[rev-vdW-DF2 on r2SCAN+rVV10 geometries] one Cr atom on free-standing monolayer GaSe with one Se vacancy in the upper face (remark: not checked against measurements; a trap on the path costs more to leave; from below, a trap on the path costs more to leave; the highest hop lies on one face, not in the crossing; leaving the opening costs more): through-sheet diffusion barrier from above, starting at the landing site = 1.18 eV, energy barrier for penetration through the sheet from below, measured from the landing site = 0.23 eV
[B2GP-PLYP-D3(BJ)//ωB97X-D3(BJ)] gas-phase dissociation Mo(NtBu)Br → MoBr + NtBu (remark: not checked against measurements): 0 K bond dissociation energy = 4.89 eV
[DFT-PBEsol] antipolar orthorhombic Pbca ZrO2 with an indium cation fraction of 6.25% and a compensating oxygen-vacancy concentration of 1.56% of O sites, stress-free, one quasi-random Zr30In2O63 cell (remark: not checked against measurements): smallest pseudocubic lattice constant = 5.030 Å, intermediate axis length of the pseudocubic unit cell = 5.092 Å, longest pseudocubic lattice constant = 5.249 Å
[B3LYP-D4/C-PCM] second transition state in the aqueous cleavage of the In-O bond of In(OH)2(H2O)-OZn(OH)(H2O)2 (a cluster model of an oxide of In, Ga, Zn or Sn, such as IGZO or ITO) by HF, 3 further explicit waters, etchant at 1 mol/L, a path on which the metal first binds the new group; at this point: 2 H transfers: d(In–O) for the bond to the leaving group = 2.320 Å, absolute value of the imaginary frequency = 948 cm^-1
[ωB97M-V/C-PCM//B3LYP-D4] aqueous cleavage of the Si-Cl bond of Si(OSiH3)3-Cl (a cluster model of SiO2 with leftover Cl) by HF, 3 further explicit waters, etchant at 1 mol/L, direct path with no adduct (remark: this method missed its lab check): Gibbs energy change ΔG for forming the prereaction complex from the separated reactants at 25 °C = 42.4 kJ/mol, Gibbs energy at 25 °C of the activated complex (forming Si···F, breaking Si···Cl, transfer of H) minus that of the isolated reactants = 63.0 kJ/mol, Gibbs energy ΔG of the post-reactive complex relative to the reactants at infinite separation (25 °C) = -15.1 kJ/mol
[HISS] one F atom replacing one O atom in amorphous In-Ga-Zn oxide (In:Ga:Zn atomic ratio 1:3:2), at an O site originally bonded to Ga at 1.82 Å, Ga at 1.88 Å, Zn at 1.94 Å, Fermi level at the conduction band minimum, against ½F2 and ½O2 (remark: a learned potential made the glass; not checked against measurements; one site in one model; the ion has left its site, so it's more like an interstitial near a neutral vacancy): charged-state formation energy (q = -1) = 0.20 eV
[DFT-r2SCAN] amorphous phase of InGaZnO4 (270 K/ps quench), Zn atom (bonded to 3 O and 1 H; to 4 O without the defect; 1.77 Å from the defect) at an O vacancy holding two H (charge +2; as one H on metal and a hydroxyl; the missing O was bonded to 2 Ga and 1 Zn; nearest metals Ga at 1.8 Å, Zn at 1.9 Å, Ga at 2.4 Å, In at 2.8 Å and Zn at 3.6 Å) (remark: such values missed their lab check; a learned potential made the glass; includes a lasting rearrangement of the glass): ⁶⁷Zn C_Q = -25.4 MHz, asymmetry parameter η of the electric field gradient tensor = 0.49
[DFT-r2SCAN] hexagonal La2O3 [P-3m1], Zn on La's site, net spin 0 μB at charge -1 and 1 μB at charge -2 (remark: one charge is never the lowest (negative U); one vibration describes it poorly; the host also self-traps holes; such values missed their lab check): emission FWHM at 0 K for hole capture in charge state -2 = 0.44 eV
[optB88-vdW//r2SCAN+rVV10] a-Al2O3 with an OH site density of 7.2 sites/nm², reaction CHO2* + H* → H2 + CO2* at a full inhibitor layer of HCOOH (bound by HCOOH + OH* → CHO2* + H2O; 4.5 per nm²), 1.11 nm² cell (remark: r2SCAN+rVV10 missed its lab check on layers' densities and losses; a product that is written as adsorbed lies loose; one patch of a glass that a learned potential made; other bonds change too; the gaseous product is hardly bound there; the initial surface has a lower form; the slab has a lower form): reaction energy ΔE, products in the adsorbed state = 0.81 eV
[DFT-PBEsol] a single Ir adatom on bare Ge(100), with buckled dimers (p(2×2)), including any reaction with the surface (remark: the same calculation in r2SCAN+rVV10 missed its lab check; it reacts with the surface, and a lower structure may well be missing): E_b = E_slab + E_atom − E_slab+atom = 6.54 eV
[HSE06 ΔSCF on r2SCAN+rVV10 geometries] amorphous HfO2 with 6.7 OH per nm², C atom (in C5H9O2; bonded to 2 O and C) of reacted tBuCOOH (split into C5H9O2 (on Hf) and H (on O)), coverage 0.84 per nm² (remark: not checked against measurements; one small patch, and a learned potential made the glass; other products may be lower; less sure, as electrons probably drifted into a level that the hole pulls down): core-level C 1s binding-energy shift (relative to C bonded to 2 O and C in gaseous tBuCOOH) = -1.73 eV
[r2SCAN+rVV10] TiN(111), with a full layer of O in the places of the next N, and H on one O in three, inhibitor layer of bis(dimethylamino)dimethylsilane (bound by SiMe2(NMe2)2 + H* → SiC4H12N* + C2H7N), 1.62 nm² cell (remark: this method missed its lab check on layers' densities and losses; sensitive to the site; some protons have moved; this layer may not form): stepwise reaction energy per added molecule for a coverage increase from 0 to 0.6 molecules/nm² = -1.94 eV, stepwise reaction energy per added molecule for a coverage increase from 0.6 to 1.2 molecules/nm² = -1.12 eV, stepwise reaction energy per added molecule for a coverage increase from 1.2 to 1.8 molecules/nm² = -0.67 eV, stepwise reaction energy per added molecule for a coverage increase from 1.8 to 2.5 molecules/nm² = -0.57 eV